Pt$_{8}$ZnIn$_{5}$Ga$_{2}$ in Amm2, #38; PET-OMAD-S (machine-learned potential); highest zone-center phonon frequency of the computed cell: 206.8 1/cm
Cu$_{8}$Si$_{3}$Ge in I4mm, #107; PET-OMAD-S (machine-learned potential); highest zone-center phonon frequency of the computed cell: 339.2 1/cm; alloy formation enthalpy from the P4/nmm parent compounds Cu$_{2}$Ge and Cu$_{2}$Si: 4.055 meV/atom
PbCdHg2Se4 in I-42m; MACE-MPA-0 (machine-learned potential); highest zone-center phonon frequency of the computed cell: 141.1 1/cm; alloy formation enthalpy from the I$\bar{4}$2m parent compounds PbCd$_{3}$Se$_{4}$ and PbHg$_{3}$Se$_{4}$: 3.369 meV/atom
ZnCd$_{3}$Hg$_{6}$S$_{4}$Te$_{6}$ in Pm, #6; PET-OMat-S+D3(BJ) (machine-learned potential); highest zone-center phonon frequency of the computed cell: 297.3 1/cm; alloy formation enthalpy from the R3m parent compounds Cd$_{2}$Hg$_{3}$S$_{2}$Te$_{3}$ and Zn$_{2}$Hg$_{3}$S$_{2}$Te$_{3}$: -9.029 meV/atom
CmCd$_{3}$O$_{4}$ in Pm$\bar{3}$m, #221; r2SCAN; highest zone-center phonon frequency of the computed cell: 277.8 1/cm; highest spin magnetic moment among all atomic sites: 6.481 μ_B; ΔE$_{mix}$ vs. Fm$\bar{3}$m CmO and Fm$\bar{3}$m CdO: -93.93 meV/atom
HgAl2SnO6 in R-3; PBEsol; highest zone-center phonon frequency of the computed cell: 600.7 1/cm
Ba$_{10}$AsP$_{5}$ in Amm2, #38; PET-MAD-S 1.6 (machine-learned potential); highest zone-center phonon frequency of the computed cell: 212.8 1/cm
Ca$_{5}$Ir$_{3}$S$_{9}$O$_{3}$ in P$\bar{6}$2m, #189; SevenNet-l3i5 (machine-learned potential); highest zone-center phonon frequency of the computed cell: 432.4 1/cm
MoWO6 in P1; PBEsol; highest zone-center phonon frequency of the computed cell: 1036 1/cm; alloy formation enthalpy from the Cc parent compounds MoO$_{3}$ and WO$_{3}$: 7.500 meV/atom
RbTl$_{4}$AgO$_{2}$S in P4/mmm, #123; MACE-MPA-0 (machine-learned potential); highest zone-center phonon frequency of the computed cell: 487.1 1/cm
Cu2Pt2NiAl5 in Amm2; SevenNet-0 (machine-learned potential); highest zone-center phonon frequency of the computed cell: 329.3 1/cm
PbSrHfS$_{4}$ in Cmmm, #65; PET-OMat-S (machine-learned potential); highest zone-center phonon frequency of the computed cell: 470.2 1/cm